Simulation summary

formula  case  functional  work function [eV]
RuB  (11-20) slab, around 7 angstroms thick, outermost ruthenium swapped out for osmium  rev-vdW-DF2  5.12